r²SCAN run on interstitial B at the Σ5 (310)[001] symmetric tilt grain boundary in CsCl-type RuAl, 3.55 solute atoms per nm² (remark: the solute changed the boundary's structure) finished: shortest B-Ru distance = 2.03 Å, shortest B-Al distance = 2.31 Å, Bader charge of the B solute = -0.23 e, expansion normal to the boundary, relative to the clean one = 0.20 Å
r²SCAN run on boron at the Σ7 twist grain boundary on the (0001) plane of hcp ruthenium, interstitially segregated, 2.26 solute atoms per square nanometre (remark: the solute changed the boundary's structure) finished: shortest B-Ru distance = 2.08 Å, Bader charge of the B solute = -0.09 e, expansion normal to the boundary, relative to the clean one = 0.12 Å